Simulation summary

AsSb2Te2 [#12]
functional: r²SCAN+rVV10
magnetization M: 0.00 Bohr magnetons per atom

LiLaSn2 [Cmcm]
functional: GGA-PBE
magnetization M: 0.00 Bohr magnetons per atom

PuCrH9 [P-6m2]
functional: r2SCAN meta-GGA
magnetization M: 0.00 Bohr magnetons per atom

AgAuCl6Cs2 [#225]
functional: r²SCAN+rVV10
magnetization M: 0.00 Bohr magnetons per atom

ILi [#62]
functional: GGA-PBE
magnetization M: 0.00 Bohr magnetons per atom

rorisite (CaClF)
functional: r²SCAN0
magnetization M: 0.00 Bohr magnetons per atom

BaKO4P [#62]
functional: r2SCAN meta-GGA
magnetization M: 0.00 Bohr magnetons per atom

BiBrCdSe2 [#62]
functional: GGA-PBE
magnetization M: 0.00 Bohr magnetons per atom

Sr4Fe3SnO12 [R-3]
functional: r²SCAN+U
magnetization M: 0.60 Bohr magnetons per atom

F2HLi [#122]
functional: GGA-PBE
magnetization M: 0.00 Bohr magnetons per atom

wolframite-type InNbO4
functional: HSE06 hybrid DFT
magnetization M: 0.00 Bohr magnetons per atom

Ag3As2K3 [#217]
functional: r2SCAN meta-GGA
magnetization M: 0.00 Bohr magnetons per atom

Cr2O4Rh [#227]
functional: r²SCAN+U
magnetization M: 0.43 Bohr magnetons per atom

Cl7NP2 [#15]
functional: r²SCAN+D4
magnetization M: 0.00 Bohr magnetons per atom

CsPdTl [P4/nmm]
functional: r2SCAN meta-GGA
magnetization M: 0.00 Bohr magnetons per atom

AuRb3Se2 [#167]
functional: GGA-PBE
magnetization M: 0.00 Bohr magnetons per atom

MgMoO6Te [#18]
functional: GGA-PBE
magnetization M: 0.00 Bohr magnetons per atom

F3Fe [#139]
functional: r²SCAN+U
magnetization M: 0.00 Bohr magnetons per atom

Mg7Ag [Im-3m]
functional: GGA-PBE
magnetization M: 0.00 Bohr magnetons per atom

FeO6Sr2Ta [#127]
functional: r²SCAN+U
magnetization M: 0.00 Bohr magnetons per atom

V2OF2 [P-3m1]
functional: r²SCAN+U
magnetization M: 0.00 Bohr magnetons per atom

rock-salt AsLa
functional: r2SCAN meta-GGA
magnetization M: 0.00 Bohr magnetons per atom

Rh4Sb6Se3Sn3 [#146]
functional: r²SCAN+rVV10
magnetization M: 0.00 Bohr magnetons per atom

AsBa2Ir2Sb [#26]
functional: r2SCAN meta-GGA
magnetization M: 0.00 Bohr magnetons per atom

Mn2GaAl [P4/mmm]
functional: r2SCAN meta-GGA
magnetization M: 0.00 Bohr magnetons per atom

Sr2MnO3F [P4/nmm]
functional: HSE06 hybrid DFT
magnetization M: 0.00 Bohr magnetons per atom

RuIrGaGe2 [P-4c2]
functional: r2SCAN meta-GGA
magnetization M: 0.00 Bohr magnetons per atom

O13Sr2Ta2W2 [#139]
functional: r2SCAN meta-GGA
magnetization M: 0.00 Bohr magnetons per atom

Nb5PbSe8 [#12]
functional: r2SCAN meta-GGA
remark: the magnetic order is undecided
magnetization M: 0.02 Bohr magnetons per atom

Cr3F2O6Re [#65]
functional: r2SCAN meta-GGA
magnetization M: 0.00 Bohr magnetons per atom

K3LuBr6 [R3]
functional: r²SCAN0
magnetization M: 0.00 Bohr magnetons per atom

ordered Hg0.5Cd0.5O [#166]
functional: GGA-PBEsol
magnetization M: 0.00 Bohr magnetons per atom